CoFe4Ni3 (space group I4/mmm, tetragonal), under uniaxial strain of +1.5% in the [001] direction by MEAM (force field) → E_strain 1.596 meV/atom, uniaxial stress σ (positive in tension) 3.011 GPa
IrNbPtTa5 (space group Pmm2, orthorhombic), (100) biaxial strain, ε = +2% by r2SCAN → longest Ta–neighbour distance in the first coordination sphere 3.211 Å, strain perpendicular to the (100) plane -1.050 %
Al2InSb3 (space group P3m1, trigonal) by PBEsol → ΔE_f -0.08 eV per atom
antifluorite lithium selenide by HSE06@PBE → computed E_gap 3.79 eV